We ran r2SCAN meta-GGA on a single gallium impurity atom in calcium palladium silicide (CaPdSi) in P21/c (remark: it replaces Si) and found that its dissolution enthalpy under solute-saturated conditions is 0.00 eV and its solute misfit volume is 3.2 Å³ per solute atom.
When interstitial H in Zn3Te2Se in Cc is calculated with r2SCAN+rVV10 with HSE06 band edges, the ε(+/-) − E_v is 1.04 eV and the E_c − ε(+/-) is 1.18 eV.
We ran r2SCAN meta-GGA on a (010)-oriented surface of MgNi4O5(O2)2 in P2/c (terminated by 2 O, with 2 O and Mg beneath) and found that its surface energy is 0.29 J m-2.
We ran r2SCAN+rVV10 on the Ba-Pd-Cu compound Ba6Pd2Cu in C2/m and found that its layer thickness between outermost atomic planes is 3.36 Å, its lattice strain on going from bulk to free-standing monolayer is 0.4 %, its repeat distance per layer in the bulk is 7.28 Å and its shortest interlayer contact is 4.60 Å.
We ran r2SCAN with HSE06 band edges on Li on Ca's site in Ca3Al3NbSi2O14 in P321 (in the growth that favours it most) and found that its midgap formation energy is 1.38 eV.
When Ta on Hf's site next to interstitial H in HfO2 in Pca21 is calculated with HSE06 hybrid DFT, the metastable ε(2+/+) − E_v is 4.43 eV, the metastable E_c − ε(2+/+) is 1.65 eV, the metastable ε(+/0) − E_v is 3.08 eV, the metastable E_c − ε(+/0) is 3.00 eV, the metastable ε(3-/4-) − E_v is 5.66 eV and the metastable E_c − ε(3-/4-) is 0.42 eV.
When a neutral bismuth vacancy in sodium silver bismuth phosphide (Na4Ag2BiP) in Amm2 (Bi-rich) is calculated with r2SCAN meta-GGA, the energy of formation is 2.43 eV.
When a (001)-oriented surface of barium copper telluride (BaCu2Te2) in Pnma (Ba-terminated, with Te beneath) is calculated with r2SCAN+rVV10, the surface energy is 0.72 J m-2.